Relaxed structures from a DFT study of the aqueous equilibrium [Cd(C6H5O2)(H2O)4]⁺ ⇌ [Cd(C6H4O2)(H2O)3] + H2O + H⁺; ligand, in any protonation state: catecholate

They can include metastable forms and fragments. Learned potentials proposed many of the starting structures.

A dissolved species (6 C, 1 Cd, 15 H and 7 O atoms, charge +1, singlet), relaxed in B3LYP-D4 in a continuum of water:
29
pbc="F F F"
Cd 1.331 -0.846 -0.139
O 0.274 0.322 1.413
C -0.796 0.995 0.987
C -0.772 2.34 0.574
C -1.935 2.973 0.112
C -3.145 2.277 0.053
C -3.197 0.936 0.466
C -2.042 0.314 0.925
O -2.057 -1.008 1.307
H 0.177 2.882 0.621
H -1.889 4.019 -0.205
H -4.052 2.768 -0.309
H -4.132 0.37 0.431
O 1.966 -2.628 1.286
O 0.775 0.706 -1.867
O 3.382 0.26 0.29
O 2.567 -1.936 -1.813
O -0.536 -2.143 -0.841
H -1.197 -1.17 1.743
H 1.32 -3.354 1.254
H 1.982 -2.351 2.216
H 0.19 1.387 -1.489
H 1.558 1.192 -2.172
H 3.401 0.625 1.19
H 4.143 -0.342 0.247
H 2.671 -2.884 -1.628
H 2.123 -1.897 -2.677
H -1.277 -1.91 -0.245
H -0.834 -1.898 -1.732

A dissolved species (6 C, 1 Cd, 13 H and 6 O atoms, charge +1, singlet), relaxed in B3LYP-D4 in a continuum of water:
26
pbc="F F F"
Cd 1.58 -0.321 -0.016
O -0.642 -0.583 -0.916
C -1.564 0.194 -0.241
C -2.911 0.215 -0.588
C -3.807 1.019 0.131
C -3.33 1.792 1.194
C -1.974 1.767 1.537
C -1.046 0.971 0.832
O 0.243 0.947 1.153
H -3.253 -0.402 -1.424
H -4.865 1.034 -0.143
H -4.017 2.423 1.764
H -1.6 2.373 2.367
O 2.184 1.35 -1.594
O 2.254 -1.842 -1.655
O 1.395 -2.167 1.48
O 3.742 -0.053 0.82
H -1.039 -1.073 -1.653
H 2.191 0.999 -2.499
H 1.524 2.063 -1.607
H 1.544 -2.457 -1.904
H 2.986 -2.407 -1.358
H 0.545 -2.134 1.949
H 1.389 -3.019 1.014
H 4.087 -0.862 1.231
H 4.384 0.174 0.126

A dissolved species (6 C, 1 Cd, 15 H and 7 O atoms, charge +1, singlet), relaxed in B3LYP-D4 in a continuum of water:
29
pbc="F F F"
Cd -1.106 1.483 -0.877
O -0.339 -0.792 -0.171
C 0.602 -1.354 0.662
C 0.771 -2.741 0.71
C 1.742 -3.313 1.537
C 2.551 -2.487 2.323
C 2.376 -1.102 2.282
C 1.403 -0.51 1.462
O 1.303 0.846 1.432
H 0.133 -3.368 0.08
H 1.863 -4.398 1.559
H 3.317 -2.918 2.973
H 2.996 -0.441 2.893
O -0.938 1.908 1.255
O -3.318 0.659 -0.965
O -1.691 3.554 -1.824
O -0.996 0.656 -3.055
O 1.228 1.94 -1.103
H -0.802 -1.484 -0.67
H 0.309 1.225 1.423
H -1.642 1.438 1.727
H -3.581 0.253 -0.123
H -3.43 -0.043 -1.627
H -1.742 4.255 -1.153
H -2.572 3.534 -2.233
H -1.532 -0.146 -3.17
H -0.092 0.389 -3.289
H 1.543 1.549 -0.254
H 1.64 1.407 -1.802

A dissolved species (6 C, 1 Cd, 11 H and 5 O atoms, charge +1, singlet), relaxed in B3LYP-D4 in a continuum of water:
23
pbc="F F F"
Cd -1.491 -0.764 0.578
O 0.241 -0.6 -1.068
C 1.149 0.391 -0.745
C 2.247 0.687 -1.546
C 3.136 1.701 -1.165
C 2.905 2.404 0.021
C 1.799 2.102 0.822
C 0.887 1.088 0.465
O -0.168 0.799 1.224
H 2.4 0.118 -2.468
H 3.998 1.934 -1.795
H 3.591 3.198 0.331
H 1.617 2.651 1.75
O -1.131 -3.006 0.898
O -3.126 -0.722 -1.024
O -3.163 -0.836 2.184
H 0.445 -1.038 -1.908
H -0.469 -3.367 0.284
H -1.929 -3.541 0.758
H -2.766 -0.7 -1.927
H -3.705 -1.502 -0.996
H -2.813 -0.997 3.076
H -3.652 0 2.25

A dissolved species with 12 outer waters (6 C, 1 Cd, 39 H and 19 O atoms, charge +1, singlet), relaxed in B3LYP-D4 in a continuum of water:
65
pbc="F F F"
Cd 0.318 -0.146 0.321
O -1.031 1.174 1.599
C -2.112 1.713 1.014
C -2.107 3.041 0.544
C -3.218 3.592 -0.1
C -4.375 2.827 -0.282
C -4.407 1.508 0.19
C -3.298 0.953 0.83
O -3.363 -0.369 1.22
H -1.2 3.633 0.692
H -3.18 4.625 -0.456
H -5.254 3.252 -0.772
H -5.301 0.89 0.068
O 0.393 -1.774 2.091
O 0.029 1.46 -1.408
O 2.315 0.746 1.207
O 1.719 -1.17 -1.191
O -1.472 -1.492 -0.499
H -2.851 -0.519 2.05
H 0.124 -2.619 1.663
H -0.328 -1.519 2.714
H -0.373 2.283 -1.086
H 0.87 1.719 -1.901
H 2.001 1.413 1.871
H 2.733 -0.004 1.699
H 2.084 -2.007 -0.808
H 1.271 -1.418 -2.034
H -2.238 -1.248 0.068
H -1.666 -1.107 -1.395
O -1.659 -0.154 -2.824
H -2.521 0.277 -3.036
H -1.103 0.547 -2.407
O 2.328 0.125 -4.675
H 3.18 -0.333 -4.726
H 1.69 -0.557 -4.358
O -0.214 -3.793 0.354
H -0.799 -4.548 0.515
H -0.759 -3.112 -0.104
O 0.477 -1.623 -3.603
H -0.4 -1.184 -3.484
H 0.295 -2.513 -3.938
O 4.591 -2.151 4.532
H 4.34 -1.608 5.297
H 4.507 -3.065 4.848
O 2.227 2.068 -2.71
H 2.946 1.914 -2.051
H 2.33 1.37 -3.4
O 2.6 -3.404 0.087
H 1.682 -3.693 0.268
H 2.879 -2.916 0.893
O -4.008 1.218 -3.207
H -4.797 0.662 -3.299
H -4.112 1.642 -2.336
O -1.667 -0.589 3.388
H -1.354 0.212 2.868
H -1.846 -0.296 4.294
O 4.056 1.723 -0.685
H 3.467 1.356 0.02
H 4.715 1.032 -0.846
O 0.968 2.573 2.669
H 0.142 2.139 2.313
H 0.914 2.483 3.632
O 3.095 -1.644 2.257
H 3.587 -1.83 3.09
H 2.139 -1.767 2.455

A dissolved species with 12 outer waters (6 C, 1 Cd, 37 H and 18 O atoms, charge +1, singlet), relaxed in B3LYP-D4 in a continuum of water:
62
pbc="F F F"
Cd 0.693 0.023 0.167
O -1.56 -0.517 -0.417
C -2.475 0.393 0.047
C -3.838 0.282 -0.226
C -4.737 1.23 0.281
C -4.259 2.279 1.072
C -2.892 2.386 1.353
C -1.971 1.45 0.849
O -0.66 1.546 1.097
H -4.191 -0.556 -0.831
H -5.804 1.139 0.062
H -4.951 3.023 1.476
H -2.512 3.205 1.968
O 1.372 1.57 -1.54
O 1.253 -1.53 -1.462
O 0.702 -1.627 1.816
O 2.833 0.585 1.031
H -1.82 -0.912 -1.301
H 0.84 1.384 -2.34
H 1.115 2.45 -1.162
H 0.694 -2.344 -1.446
H 2.205 -1.801 -1.357
H 0.516 -1.224 2.709
H 0.004 -2.313 1.64
H 3.178 -0.237 1.449
H 3.401 0.72 0.233
O 0.211 -0.048 -3.531
H 0.714 -0.636 -2.918
H 0.641 -0.137 -4.395
O -4.509 -0.745 -3.649
H -4.566 -0.395 -4.552
H -4.761 0.001 -3.081
O -1.167 -3.455 1.157
H -1.025 -3.564 0.186
H -1.029 -4.336 1.535
O 3.872 -1.962 -1.037
H 4.084 -1.02 -1.202
H 3.83 -2.041 -0.059
O 3.379 -2.009 1.724
H 3.779 -2.424 2.502
H 2.398 -2.076 1.837
O -2.015 -1.509 -2.805
H -1.336 -0.965 -3.266
H -2.897 -1.249 -3.167
O 3.988 0.832 -1.429
H 3.104 1.2 -1.669
H 4.643 1.505 -1.665
O 0.322 -0.434 4.193
H 0.367 0.545 4.012
H 1.058 -0.618 4.795
O 2.572 3.084 2.136
H 2.789 2.178 1.812
H 3.409 3.463 2.444
O -0.634 -3.507 -1.543
H -1.246 -2.955 -2.085
H -0.505 -4.332 -2.034
O 0.261 2.183 3.504
H 1.127 2.559 3.24
H -0.166 1.985 2.624
O 0.671 3.647 0.062
H 1.427 3.667 0.685
H 0.076 2.965 0.472

A dissolved species with 12 outer waters (6 C, 1 Cd, 41 H and 20 O atoms, charge +1, singlet), relaxed in B3LYP-D4 in a continuum of water:
68
pbc="F F F"
Cd 0.802 -0.512 -0.282
O -0.563 0.598 1.083
C -1.668 1.256 0.732
C -1.677 2.512 0.1
C -2.887 3.139 -0.232
C -4.107 2.523 0.06
C -4.123 1.27 0.691
C -2.919 0.653 1.017
O -2.906 -0.572 1.64
H -0.721 2.99 -0.12
H -2.869 4.117 -0.721
H -5.05 3.011 -0.199
H -5.064 0.769 0.93
O -0.625 -2.397 -0.193
O -0.089 0.711 -2.122
O 2.663 0.924 0.022
O 2.017 -1.737 -1.885
O -2.802 -1.691 -1.581
H -1.963 -0.819 1.727
H -1.496 -2.183 -0.625
H -0.786 -2.571 0.763
H -1.006 0.962 -1.922
H 0.417 1.576 -2.184
H 3.3 0.504 0.621
H 3.166 1.145 -0.809
H 1.901 -2.688 -1.629
H 1.496 -1.633 -2.721
H -3.653 -2.086 -1.34
H -2.583 -2.057 -2.475
O 1.778 -1.473 1.682
H 1.1 -2.117 1.99
H 1.698 -0.733 2.327
O -0.472 -2.882 2.499
H -0.488 -3.797 2.818
H -0.638 -2.307 3.297
O -0.744 -1.201 4.588
H -1.663 -0.849 4.598
H -0.185 -0.463 4.246
O 1.458 3.354 3.366
H 2.288 3.643 3.775
H 1.6 3.468 2.396
O -3.373 -0.265 4.377
H -3.364 -0.404 3.405
H -4.035 -0.889 4.714
O 3.83 1.602 -2.299
H 4.643 2.127 -2.243
H 4.097 0.717 -2.667
O 0.379 -1.175 -3.99
H 0.747 -0.85 -4.825
H 0.138 -0.372 -3.463
O 1.859 3.486 0.601
H 2.649 4.041 0.505
H 2.187 2.561 0.494
O 1.361 2.933 -2.245
H 2.247 2.533 -2.385
H 1.396 3.265 -1.325
O 1.289 -4.185 -0.973
H 1.019 -4.826 -1.647
H 0.465 -3.703 -0.721
O -1.966 -2.612 -4.015
H -1.747 -3.555 -3.983
H -1.096 -2.148 -4.074
O 4.353 -0.924 -3.096
H 3.597 -1.321 -2.6
H 5.151 -1.284 -2.68
O 0.845 0.63 3.281
H 1.144 1.553 3.446
H 0.247 0.708 2.482

A dissolved species (6 C, 1 Cd, 15 H and 7 O atoms, charge +1, singlet), relaxed in B3LYP-D4 in a continuum of water:
29
pbc="F F F"
Cd 0.206 -0.203 1.558
O 0.111 -1.441 -0.271
C 0.064 -0.756 -1.415
C 1.195 -0.424 -2.184
C 1.069 0.326 -3.364
C -0.188 0.758 -3.797
C -1.332 0.433 -3.051
C -1.201 -0.312 -1.884
O -2.301 -0.622 -1.117
H 2.177 -0.763 -1.84
H 1.963 0.572 -3.943
H -0.287 1.344 -4.714
H -2.325 0.758 -3.37
O 1.49 1.494 0.478
O -1.798 1.024 1.188
O 0.389 1.206 3.434
O -0.999 -1.717 2.927
O 2.214 -1.195 2.345
H -1.99 -1.276 -0.459
H 1.529 1.292 -0.474
H 1.051 2.358 0.532
H -2.195 0.672 0.365
H -1.626 1.962 1.012
H -0.277 0.998 4.111
H 1.243 1.1 3.883
H -1.935 -1.467 2.988
H -1.003 -2.606 2.536
H 2.031 -1.956 2.922
H 2.726 -1.561 1.606

A dissolved species (6 C, 1 Cd, 13 H and 6 O atoms, charge +1, singlet), relaxed in B3LYP-D4 in a continuum of water:
26
pbc="F F F"
Cd -0.378 1.232 0.866
O 1.355 0.075 0.207
C 1.135 -1.015 -0.52
C 2.183 -1.719 -1.148
C 1.942 -2.864 -1.916
C 0.64 -3.344 -2.084
C -0.424 -2.668 -1.47
C -0.177 -1.533 -0.705
O -1.19 -0.837 -0.07
H 3.202 -1.34 -1.021
H 2.782 -3.382 -2.387
H 0.444 -4.236 -2.684
H -1.454 -3.02 -1.58
O -0.421 0.333 3.062
O -0.696 2.367 -1.203
O -2.598 1.798 1.28
O 0.415 3.217 1.832
H -2.07 -1.135 -0.348
H -0.448 1.012 3.756
H 0.392 -0.17 3.236
H 0.09 2.296 -1.769
H -0.842 3.32 -1.093
H -2.676 2.576 1.857
H -3.057 2.047 0.461
H 0.578 3.905 1.167
H 1.271 3.086 2.273

A dissolved species (6 C, 1 Cd, 11 H and 5 O atoms, charge +1, singlet), relaxed in B3LYP-D4 in a continuum of water:
23
pbc="F F F"
Cd 1.291 0.487 1.077
O -0.311 -0.943 1.128
C -1.147 -0.988 0.092
C -2.16 -1.964 0
C -3.033 -2.009 -1.093
C -2.92 -1.079 -2.131
C -1.923 -0.096 -2.066
C -1.059 -0.055 -0.976
O -0.063 0.896 -0.855
H -2.246 -2.692 0.811
H -3.807 -2.78 -1.13
H -3.597 -1.111 -2.987
H -1.809 0.646 -2.862
O 1.331 2.723 1.562
O 2.311 0.074 3.115
O 3.215 0.225 -0.148
H 3.949 0.783 0.161
H 2.228 3.063 1.723
H 3.173 0.513 3.208
H 3.092 0.46 -1.084
H 0.975 3.269 0.84
H 0.022 1.45 -1.647
H 2.489 -0.87 3.26

A dissolved species (6 C, 1 Cd, 13 H and 6 O atoms, charge +1, singlet), relaxed in B3LYP-D4 in a continuum of water:
26
pbc="F F F"
Cd -1.176 -1.05 0.327
O -0.488 1.249 -0.012
C 0.797 1.285 -0.527
C 1.558 2.449 -0.541
C 2.849 2.436 -1.088
C 3.354 1.244 -1.617
C 2.586 0.075 -1.594
C 1.285 0.055 -1.048
O 0.55 -1.051 -1.017
H 1.134 3.366 -0.122
H 3.446 3.351 -1.099
H 4.358 1.218 -2.05
H 2.984 -0.859 -2.001
O 0.205 -1.243 2.267
O -2.876 -0.194 1.678
O -1.775 -3.272 0.723
O -2.836 -1.067 -1.358
H -0.689 2.039 0.514
H -0.227 -0.884 3.059
H 1.009 -0.71 2.157
H -2.598 0.598 2.167
H -3.158 -0.825 2.361
H -2.725 -3.435 0.601
H -1.584 -3.549 1.634
H -3.519 -0.397 -1.189
H -2.464 -0.832 -2.224

A dissolved species with 12 outer waters (6 C, 1 Cd, 39 H and 19 O atoms, charge +1, singlet), relaxed in B3LYP-D4 in a continuum of water:
65
pbc="F F F"
Cd 0.114 0.182 0.087
O 0.401 -0.951 -1.857
C 0.508 -0.211 -2.971
C 1.743 0.159 -3.531
C 1.801 0.976 -4.669
C 0.624 1.437 -5.265
C -0.618 1.073 -4.727
C -0.672 0.257 -3.6
O -1.891 -0.074 -3.054
H 2.659 -0.198 -3.054
H 2.773 1.253 -5.084
H 0.664 2.078 -6.149
H -1.552 1.42 -5.176
O 1.354 2.02 -0.793
O -1.852 1.374 -0.607
O 0.08 1.501 1.988
O -1.307 -1.532 0.902
O 1.916 -0.977 1.132
H -1.739 -0.786 -2.406
H 1.618 1.823 -1.707
H 0.7 2.757 -0.864
H -2.054 1.063 -1.512
H -1.575 2.322 -0.697
H -0.67 1.266 2.602
H 0.93 1.362 2.475
H -2.203 -1.14 1.019
H -1.35 -2.201 0.164
H 1.48 -1.557 1.801
H 2.259 -1.579 0.421
O -0.729 3.825 -0.698
H -0.958 4.586 -1.251
H -0.74 4.134 0.249
O -3.432 0.13 1.245
H -4.379 0.063 1.052
H -3.04 0.708 0.547
O 4.554 -2.637 -2.835
H 5.337 -2.33 -2.355
H 3.815 -2.567 -2.182
O -1.034 -1.031 5.027
H -1.652 -1.659 5.431
H -0.548 -1.551 4.342
O -2.67 3.676 3.676
H -2.519 2.702 3.697
H -3.572 3.782 3.339
O 0.277 -2.293 2.936
H 0.339 -3.256 3.027
H -0.41 -2.132 2.24
O -1.034 -3.159 -1.219
H -0.368 -3.827 -0.952
H -0.499 -2.42 -1.601
O -2.075 0.975 3.493
H -2.66 0.596 2.799
H -1.809 0.231 4.089
O 2.455 -2.462 -1.064
H 2.052 -3.338 -0.874
H 1.716 -1.919 -1.46
O -0.538 4.209 1.945
H -1.35 4.16 2.502
H -0.198 3.285 1.977
O 2.616 1.049 2.869
H 2.777 0.681 3.751
H 2.616 0.274 2.264
O 1.094 -4.844 -0.439
H 1.141 -5.099 0.497
H 1.285 -5.658 -0.931

A dissolved species with 12 outer waters (6 C, 1 Cd, 37 H and 18 O atoms, charge +1, singlet), relaxed in B3LYP-D4 in a continuum of water:
62
pbc="F F F"
Cd -0.34 -0.574 0.135
O 0.39 1.699 0.174
C 1.439 1.928 -0.678
C 1.874 3.215 -0.998
C 2.966 3.392 -1.859
C 3.618 2.274 -2.387
C 3.183 0.984 -2.061
C 2.087 0.781 -1.205
O 1.665 -0.449 -0.876
H 1.355 4.074 -0.567
H 3.301 4.402 -2.108
H 4.473 2.402 -3.056
H 3.69 0.106 -2.468
O 0.614 -1.195 2.226
O -2.215 0.189 1.286
O -0.992 -2.815 -0.055
O -1.656 -0.194 -1.799
H -0.207 2.49 0.276
H 0.667 -0.388 2.813
H 1.554 -1.392 1.999
H -1.977 0.849 1.982
H -2.706 -0.55 1.738
H -1.91 -2.784 -0.431
H -1.069 -3.173 0.862
H -2.149 0.646 -1.679
H -1.156 -0.151 -2.661
O 0.416 -4.302 -1.908
H -0.105 -3.831 -1.216
H -0.243 -4.77 -2.442
O 1.578 -2.029 -3.038
H 1.16 -2.864 -2.728
H 1.671 -1.482 -2.211
O -1.069 -3.253 2.635
H -0.374 -2.549 2.677
H -0.763 -3.989 3.186
O -3.127 1.863 -0.676
H -3.013 1.232 0.078
H -4.082 1.961 -0.805
O -1.442 2.257 2.909
H -1.466 2.917 2.179
H -2.025 2.601 3.602
O -3.437 -1.877 2.506
H -2.662 -2.476 2.622
H -4.038 -2.352 1.912
O -0.202 -0.267 -4.049
H 0.446 -0.972 -3.775
H -0.688 -0.64 -4.8
O 3.241 1.421 2.105
H 3.074 1.939 1.302
H 3.31 0.493 1.784
O 3.124 -1.224 1.179
H 2.671 -1.032 0.308
H 3.813 -1.882 1.005
O -3.301 -2.342 -1.365
H -4.046 -2.058 -0.814
H -2.835 -1.509 -1.618
O 0.94 1.043 3.651
H 1.711 1.335 3.112
H 0.176 1.598 3.38
O -1.426 3.597 0.517
H -1.333 4.505 0.192
H -2.154 3.17 -0.001

A dissolved species with 12 outer waters (6 C, 1 Cd, 41 H and 20 O atoms, charge +1, singlet), relaxed in B3LYP-D4 in a continuum of water:
68
pbc="F F F"
Cd 0.491 -0.29 0.22
O 0.923 -0.944 -1.867
C 0.205 -0.594 -2.935
C 0.653 0.375 -3.855
C -0.11 0.736 -4.972
C -1.351 0.131 -5.197
C -1.815 -0.841 -4.304
C -1.053 -1.205 -3.191
O -1.535 -2.185 -2.362
H 1.628 0.835 -3.675
H 0.27 1.491 -5.665
H -1.956 0.407 -6.064
H -2.777 -1.336 -4.463
O 0.284 3.324 -2.483
O -1.452 0.855 -0.578
O -0.165 0.411 2.315
O -0.954 -2.192 0.321
O 2.076 -1.957 0.975
H -1.064 -2.206 -1.497
H -0.026 2.508 -2.91
H -0.266 3.416 -1.673
H -1.543 0.71 -1.535
H -1.45 1.843 -0.461
H -0.911 -0.078 2.741
H 0.588 0.466 2.964
H -1.834 -1.88 0.627
H -0.604 -2.83 0.988
H 1.562 -2.629 1.484
H 2.361 -2.406 0.136
O 2.146 1.355 0.473
H 2.462 1.76 -0.382
H 2.912 0.895 0.888
O 3.784 -0.201 2.038
H 3.294 -0.992 1.697
H 4.724 -0.436 2.049
O 2.663 -2.859 -1.517
H 1.975 -2.183 -1.796
H 2.28 -3.722 -1.733
O -0.928 -2.897 4.425
H -1.49 -2.174 4.056
H -0.343 -2.459 5.063
O -4.194 -2.078 -1.524
H -4.71 -1.53 -2.134
H -3.291 -2.115 -1.916
O 2.022 3.294 2.46
H 2.116 2.714 1.667
H 2.686 3.993 2.364
O 1.994 0.846 3.892
H 2.055 1.786 3.619
H 2.711 0.419 3.372
O -1.329 3.507 -0.219
H -2.164 3.991 -0.299
H -1.112 3.477 0.758
O -2.383 -0.859 3.282
H -2.94 -0.321 3.865
H -2.857 -0.902 2.416
O -0.728 3.158 2.351
H -0.662 2.176 2.347
H 0.211 3.43 2.453
O 2.816 2.572 -1.809
H 1.92 2.909 -2.07
H 3.347 3.365 -1.638
O -3.313 -0.757 0.726
H -3.768 -1.224 -0.016
H -2.757 -0.076 0.284
O 0.34 -3.688 2.192
H 0.418 -4.653 2.167
H -0.079 -3.457 3.066

A dissolved species (6 C, 1 Cd, 14 H and 7 O atoms, singlet), relaxed in B3LYP-D4 in a continuum of water:
28
pbc="F F F"
Cd 0.302 0.322 -1.59
O -1.263 -1.562 0.398
C -0.761 -1.094 1.553
C -1.353 -1.449 2.78
C -0.88 -0.974 4.011
C 0.219 -0.111 4.032
C 0.826 0.26 2.825
C 0.375 -0.207 1.572
O 1.018 0.166 0.461
H -2.214 -2.124 2.746
H -1.37 -1.278 4.94
H 0.607 0.276 4.978
H 1.688 0.936 2.83
O 0.391 2.709 -1.667
O -0.309 0.405 -3.866
O 2.51 0.288 -2.507
O -2.027 0.325 -1.141
O 0.223 -2.063 -1.625
H 1.112 3.045 -1.11
H -1.143 0.886 -3.994
H -1.873 -0.422 -0.456
H 2.851 1.192 -2.6
H -0.35 -2.005 -0.778
H 3.126 -0.148 -1.895
H 0.586 3.043 -2.557
H -2.278 1.11 -0.629
H -0.359 -2.411 -2.317
H 0.345 0.886 -4.398

A dissolved species (6 C, 1 Cd, 10 H and 5 O atoms, singlet), relaxed in B3LYP-D4 in a continuum of water:
22
pbc="F F F"
Cd 0.378 -1.595 0.008
O 1.294 0.379 0.292
C 0.371 1.345 0.199
C 0.718 2.701 0.325
C -0.239 3.724 0.225
C -1.577 3.396 -0.006
C -1.95 2.048 -0.135
C -1.011 1.006 -0.038
O -1.378 -0.276 -0.163
H 1.77 2.947 0.505
H 0.068 4.768 0.328
H -2.336 4.18 -0.088
H -2.996 1.781 -0.316
O -0.012 -2.995 -1.834
O 2.457 -2.705 0.158
O -0.305 -3.182 1.582
H -0.82 -2.735 -2.307
H 0.337 -3.278 2.305
H 3.183 -2.148 -0.168
H 0.698 -2.926 -2.494
H 2.487 -3.505 -0.391
H -1.137 -2.932 2.016

A dissolved species (6 C, 1 Cd, 14 H and 7 O atoms, singlet), relaxed in B3LYP-D4 in a continuum of water:
28
pbc="F F F"
Cd -0.361 -0.146 -1.713
O 0.561 -1.294 0.036
C 0.328 -0.78 1.243
C 1.335 -0.095 1.959
C 1.107 0.43 3.237
C -0.149 0.292 3.834
C -1.172 -0.361 3.133
C -0.96 -0.885 1.855
O -1.984 -1.535 1.221
H 2.319 -0.002 1.49
H 1.916 0.945 3.763
H -0.34 0.695 4.832
H -2.167 -0.469 3.575
O -2.399 -0.678 -1.17
O 2.181 -0.164 -1.717
O -0.135 1.889 -0.4
O 0.005 -1.954 -3.229
O -0.354 1.288 -3.571
H -2.952 0.115 -1.131
H -2.118 -1.199 0.258
H 2.521 0.694 -1.421
H 1.907 -0.636 -0.884
H 0.241 1.627 0.46
H 0.527 2.482 -0.789
H -0.62 -1.94 -3.973
H 0.884 -1.91 -3.639
H 0.544 1.415 -3.919
H -0.662 2.18 -3.34

A dissolved species (6 C, 1 Cd, 12 H and 6 O atoms, singlet), relaxed in B3LYP-D4 in a continuum of water:
25
pbc="F F F"
Cd -0.083 -1.471 1.333
O -0.763 0.505 0.776
C -0.807 0.909 -0.497
C -1.983 0.93 -1.268
C -1.968 1.381 -2.595
C -0.775 1.819 -3.18
C 0.41 1.809 -2.431
C 0.388 1.364 -1.113
O 1.55 1.323 -0.375
H -2.912 0.581 -0.808
H -2.896 1.387 -3.172
H -0.761 2.169 -4.215
H 1.356 2.146 -2.865
O -0.409 -3.558 1.452
O 1.587 -1.57 -0.481
O -1.325 -1.134 3.416
O 1.793 -0.727 2.644
H -1.323 -0.202 3.684
H 0.036 -3.974 0.699
H 2.356 -2.092 -0.201
H 1.644 0.177 2.966
H 2.587 -0.663 2.088
H 1.287 1.15 0.55
H -0.906 -1.605 4.154
H 1.914 -0.652 -0.56

A dissolved species (6 C, 1 Cd, 10 H and 5 O atoms, singlet), relaxed in B3LYP-D4 in a continuum of water:
22
pbc="F F F"
Cd 0.377 -1.583 -0.005
O 1.299 0.391 0.266
C 0.375 1.357 0.186
C 0.722 2.713 0.317
C -0.236 3.735 0.231
C -1.576 3.409 0.01
C -1.95 2.061 -0.124
C -1.01 1.019 -0.04
O -1.378 -0.262 -0.166
H 1.775 2.958 0.49
H 0.072 4.779 0.338
H -2.336 4.192 -0.061
H -2.997 1.795 -0.298
O -0.024 -2.979 -1.848
O 2.45 -2.7 0.164
O -0.289 -3.166 1.584
H -0.777 -2.67 -2.377
H 0.35 -3.235 2.313
H 3.144 -2.274 -0.365
H 0.728 -2.992 -2.463
H 2.412 -3.615 -0.158
H -1.131 -2.933 2.008

A dissolved species with 12 outer waters (6 C, 1 Cd, 34 H and 17 O atoms, singlet), relaxed in B3LYP-D4 in a continuum of water:
58
pbc="F F F"
Cd -0.07 -0.214 0.31
O 0.881 1.785 0.393
C -0.012 2.79 0.318
C 0.396 4.131 0.358
C -0.533 5.178 0.273
C -1.894 4.888 0.146
C -2.321 3.553 0.107
C -1.406 2.493 0.194
O -1.814 1.208 0.154
H 1.465 4.344 0.455
H -0.187 6.215 0.306
H -2.628 5.695 0.076
H -3.383 3.314 0.006
O -0.535 -1.142 -1.787
O 1.969 -1.408 0.016
O -0.435 -1.547 2.096
H -1.273 -0.592 -2.159
H -0.017 -1.105 2.886
H 2.09 -1.38 -0.963
H 0.293 -0.947 -2.294
H 1.723 -2.337 0.26
H -1.417 -1.661 2.276
O -1.036 -3.729 -1.136
H -0.863 -2.816 -1.478
H -1.006 -4.315 -1.907
O 0.826 -0.205 4.036
H 1.44 0.395 3.529
H 1.402 -0.748 4.595
O -3.909 0.579 1.616
H -3.139 0.856 1.035
H -4.685 0.596 1.037
O -3.039 -1.902 2.375
H -3.209 -2.526 1.629
H -3.428 -1.037 2.091
O 3.518 -1.443 -4.776
H 2.987 -1.841 -5.485
H 4.161 -2.131 -4.541
O 2.924 1.578 -1.315
H 3.572 1.154 -0.721
H 2.143 1.731 -0.713
O -2.652 0.452 -2.247
H -2.54 1.19 -2.865
H -2.415 0.821 -1.347
O 0.855 -3.723 0.915
H 0.369 -3.093 1.493
H 0.226 -3.876 0.174
O -3.379 -3.712 0.312
H -4.101 -3.481 -0.291
H -2.567 -3.723 -0.252
O 2.381 1.465 2.574
H 3.12 0.97 2.162
H 1.795 1.666 1.792
O 4.13 0.042 0.876
H 3.435 -0.614 0.63
H 4.932 -0.473 1.049
O 1.98 -0.649 -2.614
H 2.53 -0.928 -3.382
H 2.353 0.205 -2.276

A dissolved species with 12 outer waters (6 C, 1 Cd, 38 H and 19 O atoms, singlet), relaxed in B3LYP-D4 in a continuum of water:
64
pbc="F F F"
Cd 0.028 -0.774 0.209
O -1.399 -1.436 1.84
C -0.773 -1.618 3.019
C -1.49 -1.964 4.175
C -0.845 -2.161 5.404
C 0.541 -2.011 5.491
C 1.275 -1.664 4.348
C 0.649 -1.465 3.108
O 1.356 -1.121 2.016
H -2.575 -2.077 4.093
H -1.431 -2.431 6.287
H 1.057 -2.162 6.443
H 2.361 -1.542 4.402
O -0.192 1.582 1.007
O -0.954 0.204 -1.649
O 2.045 -0.643 -1.051
O -2.867 0.746 1.527
O -0.211 -2.915 -0.793
H 0.625 1.685 1.543
H -1.945 0.188 -1.62
H -2.434 -0.133 1.724
H 2.394 0.273 -0.915
H -1 -3.31 -0.351
H 2.65 -1.247 -0.554
H -0.042 2.136 0.212
H -2.082 1.32 1.424
H -0.416 -2.906 -1.76
H -0.623 -0.203 -2.476
O 1.607 2.01 -4.001
H 2.549 1.951 -3.722
H 1.147 2.351 -3.203
O 0.907 -0.641 -3.578
H 1.112 0.282 -3.864
H 1.415 -0.747 -2.742
O 3.295 -2.331 0.706
H 4.157 -2.06 1.056
H 2.619 -1.95 1.339
O -3.544 0.49 -1.063
H -3.376 0.557 -0.078
H -4.238 -0.177 -1.175
O -0.67 -2.877 -3.518
H -0.168 -2.053 -3.714
H -1.593 -2.663 -3.722
O -3.948 3.032 -2.045
H -3.838 2.104 -1.724
H -4.237 2.95 -2.966
O 2.771 1.951 -0.559
H 2.712 1.844 0.418
H 1.916 2.338 -0.844
O 4.205 1.805 -2.923
H 4.544 0.904 -3.039
H 3.845 1.822 -2.008
O 0.25 2.654 -1.586
H -0.258 1.815 -1.699
H -0.413 3.384 -1.68
O -1.682 4.553 -1.86
H -1.79 5.103 -1.069
H -2.512 4.014 -1.913
O 2.326 1.317 2.098
H 2.731 1.547 2.946
H 2.056 0.349 2.152
O -2.325 -3.664 0.799
H -3.205 -3.508 0.426
H -2.071 -2.805 1.252
